Simulation summary

[r2SCAN] MgZn6Se5Te2 [R3m, No. 160]: formation energy = -0.8 eV/atom
[r2SCAN+D3(BJ)] C5H8Cl8V2O5 [P21/c, No. 14]: formation energy = -0.9 eV/atom
[PET-OMat-S (machine-learned potential)] Pb3Hg3S2Te4 [P4mm, No. 99]: formation energy = -0.2 eV/atom
[r2SCAN] K3TaSe4 [I-42m, No. 121]: formation energy = -1.2 eV/atom
[HSE06] Zn2CdSnO4 [Imm2] (remark: doubtful: it includes the strain energy of another functional's geometry): formation energy = -1.1 eV/atom
[r2SCAN+rVV10] C16H48Ge4In2P2 [P-1, No. 2]: formation energy = -0.2 eV/atom
[r2SCAN] AgFe2SbTe4 [Aem2, No. 39] (remark: not the ground state): formation energy = 0.1 eV/atom
[r2SCAN+rVV10] ordered Ta0.5Nb1.5PtSi2 [Cm, No. 8] (remark: doubtful: it includes the strain energy of another functional's geometry): formation energy = -0.8 eV/atom
[r2SCAN] Hf2Al [I4/mmm, No. 139]: formation energy = -0.3 eV/atom
[TM] ZnSiS [P3m1, No. 156] (remark: doubtful: it includes the strain energy of another functional's geometry): formation energy = 0.0 eV/atom
[PBEsol] NbRu3O8 [C2/m, No. 12]: formation energy = -1.5 eV/atom
[LDA] ordered Hf0.5Zr0.5NbO4 [Cm, No. 8] (remark: doubtful: it includes the strain energy of another functional's geometry): formation energy = -3.3 eV/atom
[LDA] MgScZn [P4/nmm, No. 129] (remark: doubtful: it includes the strain energy of another functional's geometry): formation energy = -0.2 eV/atom
[PBEsol] V6NiP [P-3]: formation energy = -0.4 eV/atom
[SevenNet-l3i5 (machine-learned potential)] Zr3NbAl2C2 [P-3m1, No. 164]: formation energy = -0.6 eV/atom
[PET-MAD-S 1.6 (machine-learned potential)] V3MoN2 [P3m1, No. 156]: formation energy = -0.8 eV/atom